Calculations on Mg3ZrZn4 in P4/mmm, no. 123 with r2SCAN yield an unscreened Drude plasma energy of 5.26 eV, a minimum unscreened plasma energy over polarizations of 4.45 eV, a lowest plasmon frequency of 13.44 eV, a plasmonic figure of merit −ε′/ε″ at 633 nm of 0.21, a solar absorptance αs (opaque) of 38 % and a light transmittance τv of a 10 nm layer of 20 %.
With r2SCAN, we obtain for Sr3Ir2Sn4 in C2/m, no. 12 an unscreened Drude plasma energy of 2.79 eV, a minimum unscreened plasma energy over polarizations of 2.15 eV, a lowest plasmon frequency of 11.89 eV, a solar absorptance αs (opaque) of 52 %, a light transmittance τv of a 10 nm layer of 33 % and a width of the hyperbolic frequency range of 0.00 eV.